First-principles data

We ran r2SCAN+rVV10 on amorphous Ti36Ta26Y20Zr18 oxide (remark: a learned potential made the glass) and found that its mean Born effective charge of oxygen is -2.56 e, its mean Born effective charge of tantalum is 6.29 e, its mean Born effective charge of titanium is 4.88 e, its mean Born effective charge of yttrium is 4.16 e and its mean Born effective charge of zirconium is 5.37 e.
We ran r2SCAN+rVV10 on Ge16Se75S9 glass (remark: a learned potential made the glass) and found that its mean Born effective charge of germanium is 2.35 e, its mean Born effective charge of sulfur is -0.92 e and its mean Born effective charge of selenium is -0.38 e.
When (HfO2)0.846(La2O3)0.099(SiO2)0.055 glass is calculated with r2SCAN+rVV10 (remark: a learned potential made the glass), the mean Born effective charge of hafnium is 4.92 e, the mean Born effective charge of lanthanum is 4.31 e, the mean Born effective charge of oxygen is -2.47 e and the mean Born effective charge of silicon is 3.48 e.
We ran r2SCAN+rVV10 on (SiO2)0.658(Al2O3)0.174(B2O3)0.168 glass (remark: a learned potential made the glass) and found that its mean Born effective charge of aluminum is 2.67 e, its mean Born effective charge of boron is 2.19 e, its mean Born effective charge of oxygen is -1.61 e and its mean Born effective charge of silicon is 3.21 e.
When Si0.84Ba0.06Al0.05B0.05O1.328N0.375 glass is calculated with r2SCAN+rVV10 (remark: a learned potential made the glass), the mean Born effective charge of aluminum is 2.66 e, the mean Born effective charge of boron is 2.01 e, the mean Born effective charge of barium is 2.59 e, the mean Born effective charge of nitrogen is -1.99 e, the mean Born effective charge of oxygen is -1.71 e and the mean Born effective charge of silicon is 3.13 e.
When amorphous Hf46Al25Zr17Si12 oxide is calculated with r2SCAN+rVV10 (remark: a learned potential made the glass), the mean Born effective charge of aluminum is 3.04 e, the mean Born effective charge of hafnium is 4.86 e, the mean Born effective charge of oxygen is -2.27 e, the mean Born effective charge of silicon is 3.52 e and the mean Born effective charge of zirconium is 4.96 e.
When As50Sb14Se36 glass is calculated with r2SCAN+rVV10 (remark: a learned potential made the glass), the mean Born effective charge of arsenic is 0.46 e, the mean Born effective charge of antimony is 2.56 e and the mean Born effective charge of selenium is -1.64 e.
When (Ta2O5)0.786(ZrO2)0.214 glass is calculated with r2SCAN+rVV10 (remark: a learned potential made the glass), the mean Born effective charge of oxygen is -2.53 e, the mean Born effective charge of tantalum is 6.25 e and the mean Born effective charge of zirconium is 5.60 e.
We ran r2SCAN+rVV10 on Al0.5Si0.5O1.5N0.167 glass (remark: a learned potential made the glass) and found that its mean Born effective charge of aluminum is 2.75 e, its mean Born effective charge of nitrogen is -2.05 e, its mean Born effective charge of oxygen is -1.74 e and its mean Born effective charge of silicon is 3.18 e.
We ran r2SCAN+rVV10 on As44Se56 glass (remark: a learned potential made the glass) and found that its mean Born effective charge of arsenic is 1.50 e and its mean Born effective charge of selenium is -1.18 e.
We ran r2SCAN+rVV10 on (In2O3)0.266(SnO2)0.506(WO3)0.228 glass (remark: a learned potential made the glass) and found that its mean Born effective charge of indium is 3.46 e, its mean Born effective charge of oxygen is -2.10 e, its mean Born effective charge of tin is 4.14 e and its mean Born effective charge of tungsten is 5.69 e.
When (In2O3)0.681(GeO2)0.319 glass is calculated with r2SCAN+rVV10 (remark: a learned potential made the glass), the mean Born effective charge of germanium is 3.44 e, the mean Born effective charge of indium is 3.31 e and the mean Born effective charge of oxygen is -2.09 e.
When La0.52Al0.48O0.93N0.38 glass is calculated with r2SCAN+rVV10 (remark: a learned potential made the glass), the mean Born effective charge of aluminum is 2.54 e, the mean Born effective charge of lanthanum is 3.97 e, the mean Born effective charge of nitrogen is -2.80 e and the mean Born effective charge of oxygen is -2.40 e.
When (SiO2)0.75(ZrO2)0.25 glass is calculated with r2SCAN+rVV10 (remark: a learned potential made the glass), the mean Born effective charge of oxygen is -1.81 e, the mean Born effective charge of silicon is 3.36 e and the mean Born effective charge of zirconium is 4.36 e.
We ran r2SCAN+rVV10 on As11Sb42Se47 glass (remark: a learned potential made the glass) and found that its mean Born effective charge of arsenic is -0.54 e, its mean Born effective charge of antimony is 2.68 e and its mean Born effective charge of selenium is -2.28 e.
When Sb33Te31Se36 glass is calculated with r2SCAN+rVV10 (remark: a learned potential made the glass), the mean Born effective charge of antimony is 3.52 e, the mean Born effective charge of selenium is -2.45 e and the mean Born effective charge of tellurium is -1.01 e.